First-principles data

## LaMgAu2Ga in I-4m2
r2SCAN meta-GGA results
Ga 4s orbital occupancy per atom: 1.5
occupied Ga 4s band centre relative to EF: -6.33 eV
Ga 4p orbital occupancy per atom: 2.7
occupied Ga 4p band centre relative to EF: -2.91 eV

## Ba2MnTaO6 in C2/c
r²SCAN+U results
Ba 5p orbital occupancy per atom: 5.9
mean energy of the filled barium 5p states measured from the valence band edge: -11.02 eV
Mn 3d orbital occupancy per atom: 4.9
mean energy of the filled manganese 3d states measured from the valence band edge: -3.77 eV
Ta 5d orbital occupancy per atom: 2.5
mean energy of the filled tantalum 5d states measured from the valence band edge: -4.20 eV

## C16H18Cl2N2O10Pd in P-1
r²SCAN+rVV10 results
N 2p orbital occupancy per atom: 3.2
mean energy of the filled nitrogen 2p states measured from the valence band edge: -5.20 eV
H 1s orbital occupancy per atom: 0.6
mean energy of the filled hydrogen 1s states measured from the valence band edge: -6.41 eV
Pd 4d orbital occupancy per atom: 8.7
mean energy of the filled palladium 4d states measured from the valence band edge: -1.55 eV

## LaNi2Al9 in I41/amd
r2SCAN meta-GGA results
La 5d orbital occupancy per atom: 2.4
occupied La 5d band centre relative to EF: -2.76 eV
La 4f orbital occupancy per atom: 0.2
occupied La 4f band centre relative to EF: -1.38 eV
Ni 3d orbital occupancy per atom: 8.9
occupied Ni 3d band centre relative to EF: -2.72 eV

## ZrNbC2 in P4/mmm
r2SCAN meta-GGA results
Zr 4d orbital occupancy per atom: 2.8
Nb 4d orbital occupancy per atom: 3.8
C 2p orbital occupancy per atom: 3.3
occupied C 2p band centre relative to EF: -3.74 eV

## Cs3Ac3ThSe8 in R-3m
r²SCAN+rVV10 results
Cs 5p orbital occupancy per atom: 6.0
mean energy of the filled cesium 5p states measured from the valence band edge: -7.58 eV
Ac 6d orbital occupancy per atom: 1.7
Ac 5f orbital occupancy per atom: 0.4
mean energy of the filled actinium 5f states measured from the valence band edge: -1.77 eV
Th 6d orbital occupancy per atom: 2.2

## Ba3Te2S in Immm
r²SCAN+rVV10 results
S 3p orbital occupancy per atom: 5.5
mean energy of the filled sulfur 3p states measured from the valence band edge: -1.33 eV

## InCrAsO6 in P42nm
r²SCAN+U results
As 4s orbital occupancy per atom: 0.7
mean energy of the filled arsenic 4s states measured from the valence band edge: -9.93 eV
As 4p orbital occupancy per atom: 1.1
mean energy of the filled arsenic 4p states measured from the valence band edge: -6.02 eV
O 2p orbital occupancy per atom: 4.9
mean energy of the filled oxygen 2p states measured from the valence band edge: -3.14 eV

## Rb2Zn3PuF12 in C2/m
r²SCAN+U results
Rb 4p orbital occupancy per atom: 6.0
mean energy of the filled rubidium 4p states measured from the valence band edge: -8.29 eV
Zn 3d orbital occupancy per atom: 9.9
mean energy of the filled zinc 3d states measured from the valence band edge: -3.28 eV
Pu 6d orbital occupancy per atom: 1.1
mean energy of the filled plutonium 6d states measured from the valence band edge: -4.08 eV

## CuAuZn4 in C2/m
r2SCAN meta-GGA results
Cu 3d orbital occupancy per atom: 9.8
occupied Cu 3d band centre relative to EF: -3.33 eV
Au 5d orbital occupancy per atom: 9.8
occupied Au 5d band centre relative to EF: -5.66 eV
Zn 3d orbital occupancy per atom: 10
occupied Zn 3d band centre relative to EF: -8.01 eV

## RaSr2Te3 in P-3m1
r²SCAN+rVV10 results
Te 5s orbital occupancy per atom: 1.8
mean energy of the filled tellurium 5s states measured from the valence band edge: -9.50 eV
Te 5p orbital occupancy per atom: 5.4
mean energy of the filled tellurium 5p states measured from the valence band edge: -1.15 eV

## Ba2ScPt4Ga3 in P-4m2
r2SCAN meta-GGA results
Ba 5p orbital occupancy per atom: 5.9
occupied Ba 5p band centre relative to EF: -13.42 eV
Sc 3d orbital occupancy per atom: 1.8
occupied Sc 3d band centre relative to EF: -2.61 eV
Pt 5d orbital occupancy per atom: 9.1
occupied Pt 5d band centre relative to EF: -3.46 eV

## Sr2Pd3Sn4Ge in P-4m2
r2SCAN meta-GGA results
Ge 4s orbital occupancy per atom: 1.5
occupied Ge 4s band centre relative to EF: -8.40 eV
Ge 4p orbital occupancy per atom: 2.8
occupied Ge 4p band centre relative to EF: -3.62 eV

## La8SiBi3Te4 in R-3m
r²SCAN+rVV10 results
La 5d orbital occupancy per atom: 2.0
La 4f orbital occupancy per atom: 0.2
occupied La 4f band centre relative to EF: -1.91 eV
Si 3p orbital occupancy per atom: 3.1
occupied Si 3p band centre relative to EF: -1.46 eV
Bi 6s orbital occupancy per atom: 1.5

## Sr2PdAg3Zn4 in P-4m2
r2SCAN meta-GGA results
Pd 4d orbital occupancy per atom: 9.7
occupied Pd 4d band centre relative to EF: -2.84 eV
Ag 4d orbital occupancy per atom: 9.9
occupied Ag 4d band centre relative to EF: -5.27 eV
Zn 3d orbital occupancy per atom: 10
occupied Zn 3d band centre relative to EF: -7.48 eV

## rynersonite (CaTa2O6)
r2SCAN meta-GGA results
Ta 5d orbital occupancy per atom: 2.3
mean energy of the filled tantalum 5d states measured from the valence band edge: -3.43 eV
O 2p orbital occupancy per atom: 5.0
mean energy of the filled oxygen 2p states measured from the valence band edge: -1.99 eV